First-principles data

When Co<sub>2</sub>Pt<sub>2</sub>Ni<sub>3</sub> (R-3m) is calculated with EAM (force field), the lowest optical phonon at the zone centre (negative if imaginary) is 38.15 cm⁻¹.
We ran MACE-MPA-0 (machine-learned potential) on Ni<sub>3</sub>Pd (I4/mmm) and found that its lowest optical phonon at the zone centre (negative if imaginary) is 119.5 cm⁻¹.
We ran SevenNet-0 (machine-learned potential) on ZrCoGe2 (P4/nmm) and found that its lowest optical phonon at the zone centre (negative if imaginary) is 75.07 cm⁻¹.
When YScGa<sub>6</sub> (P4/mmm) is calculated with PET-MAD-S 1.6 (machine-learned potential), the lowest optical phonon at the zone centre (negative if imaginary) is 71.22 cm⁻¹.
When La4AlSbSe2 (P2/m) is calculated with r2SCAN, the lowest optical phonon at the zone centre (negative if imaginary) is 67.73 cm⁻¹.
We ran PET-OMat-S (machine-learned potential) on TiCo<sub>8</sub> (I4/mmm) and found that its lowest optical phonon at the zone centre (negative if imaginary) is 147.2 cm⁻¹.
We ran Tersoff (force field) on BeO (P42/mnm) (-0.5% biaxial strain in the (001) plane) and found that its lowest optical phonon at the zone centre (negative if imaginary) is 178.9 cm⁻¹.
We ran PET-OMat-S (machine-learned potential) on La<sub>3</sub>Hg<sub>3</sub>Sb<sub>4</sub> (I-43d) and found that its lowest optical phonon at the zone centre (negative if imaginary) is 20.94 cm⁻¹.
We ran SevenNet-l3i5 (machine-learned potential) on Pb<sub>4</sub>SbBr<sub>5</sub> (C2/m) and found that its lowest optical phonon at the zone centre (negative if imaginary) is 15.28 cm⁻¹.
When Pt4AgZn3 (I4/mmm) is calculated with SevenNet-l3i5 (machine-learned potential), the lowest optical phonon at the zone centre (negative if imaginary) is 60.61 cm⁻¹.
When Ge<sub>2</sub>N<sub>2</sub>O (Imm2) ((100) biaxial strain, ε = +2%) is calculated with PBEsol, the lowest optical phonon at the zone centre (negative if imaginary) is 170.0 cm⁻¹, the mean electronic relative permittivity is 4.128 and the long-wavelength refractive index (mean over directions) is 2.032. In the lab, Ge2N2O (phase not stated) shows a refractive index of 1.8 (film, GeO2 layer nitrided by long ammonia anneal).
We ran PBEsol on Ag<sub>2</sub>ScGaS<sub>4</sub> (I-42m) and found that its lowest optical phonon at the zone centre (negative if imaginary) is 43.16 cm⁻¹, its mean electronic relative permittivity is 7.088 and its long-wavelength refractive index (mean over directions) is 2.662.
We ran MACE-MPA-0 (machine-learned potential) on LiMgAg<sub>2</sub>Au<sub>3</sub> (C2) and found that its lowest optical phonon at the zone centre (negative if imaginary) is -40.52 cm⁻¹.
We ran PBEsol on CaHfN<sub>2</sub> (I4<sub>1</sub>/amd) and found that its lowest optical phonon at the zone centre (negative if imaginary) is -180.9 cm⁻¹.
When TaCo<sub>3</sub>B<sub>2</sub> (P6/mmm) is calculated with PBEsol, the lowest optical phonon at the zone centre (negative if imaginary) is 91.50 cm⁻¹.
When V4C2GaSn (P-6m2) is calculated with PBEsol, the lowest optical phonon at the zone centre (negative if imaginary) is 85.01 cm⁻¹.
We ran PET-OMat-S+D3(BJ) (machine-learned potential) on AgCuIn<sub>2</sub>Te<sub>4</sub> (I-42m) and found that its lowest optical phonon at the zone centre (negative if imaginary) is 30.03 cm⁻¹.
When uranium dialuminide (UAl<sub>2</sub>) (Fd-3m) (uniaxial strain ∥ [001]: +2.4%) is calculated with PET-OMat-S (machine-learned potential), the lowest optical phonon at the zone centre (negative if imaginary) is 45.03 cm⁻¹.
When Fr3HCl2 (P-3m1) is calculated with HSEsol, the lowest optical phonon at the zone centre (negative if imaginary) is 27.92 cm⁻¹.
When Ag<sub>7</sub>Cu (C2/m) is calculated with PBEsol, the lowest optical phonon at the zone centre (negative if imaginary) is 57.92 cm⁻¹.
We ran HSE06 on Ta<sub>2</sub>MoPt (P4/mmm) and found that its lowest optical phonon at the zone centre (negative if imaginary) is 107.4 cm⁻¹.
When Cs<sub>2</sub>CeBr<sub>6</sub> (P-3m1) is calculated with PET-OMat-S (machine-learned potential), the lowest optical phonon at the zone centre (negative if imaginary) is 11.90 cm⁻¹.
We ran HSE06 on BaAuZn<sub>2</sub>Pb (I4mm) and found that its lowest optical phonon at the zone centre (negative if imaginary) is 37.09 cm⁻¹.
We ran PET-MAD-S 1.6 (machine-learned potential) on Pb2ZnSSe2 (Cmc21) and found that its lowest optical phonon at the zone centre (negative if imaginary) is 35.41 cm⁻¹.
We ran SevenNet-0 (machine-learned potential) on V6Zn2N (P4/mmm) and found that its lowest optical phonon at the zone centre (negative if imaginary) is -96.71 cm⁻¹.
We ran PET-OMAD-S (machine-learned potential) on LaWO<sub>4</sub> (Cmmm) (remark: doubtful: it relaxed to a cell whose proportions differ from the given one's by over 8%) and found that its lowest optical phonon at the zone centre (negative if imaginary) is -29.53 cm⁻¹.
We ran MACE-MPA-0 (machine-learned potential) on cadmium gallate (CdGa<sub>2</sub>O<sub>4</sub>) (P-42m) and found that its lowest optical phonon at the zone centre (negative if imaginary) is 91.53 cm⁻¹.
We ran PET-OMat-S (machine-learned potential) on CaLaMg4Cu4 (P-1) and found that its lowest optical phonon at the zone centre (negative if imaginary) is 58.50 cm⁻¹.
We ran MACE-MPA-0 (machine-learned potential) on RuCuAl<sub>2</sub> (Imm2) and found that its lowest optical phonon at the zone centre (negative if imaginary) is 131.4 cm⁻¹.
When Sr2Pd4ZnGe3 (P-4m2) is calculated with SevenNet-0 (machine-learned potential), the lowest optical phonon at the zone centre (negative if imaginary) is 21.51 cm⁻¹.
We ran HSE06 on H<sub>8</sub>Co<sub>3</sub>P<sub>2</sub>O<sub>12</sub> (P2<sub>1</sub>/c) and found that its lowest optical phonon at the zone centre (negative if imaginary) is 72.42 cm⁻¹.
We ran rVV10 on C<sub>4</sub>H<sub>8</sub>N<sub>2</sub>OS (P2<sub>1</sub>/c) (under 4 GPa) (remark: doubtful: the cell isn't fully relaxed) and found that its lowest optical phonon at the zone centre (negative if imaginary) is 67.57 cm⁻¹.